Compound	Space group	Case	Functional	Ru isomer shift δ (vs. Ru metal) [mm/s]	e²qQ for Ru [mm/s]	EFG V<sub>zz</sub> (Ru) [×10²¹ V/m²]	(V<sub>xx</sub> − V<sub>yy</sub>)/V<sub>zz</sub> at the Ru site
tetragonal Hf-Ru-Pt compound Hf<sub>3</sub>Ru<sub>2</sub>Pt	P4/mmm, tetragonal	Ru-99 Mossbauer data	r2SCAN	-0.06	0.16	2.10	0.00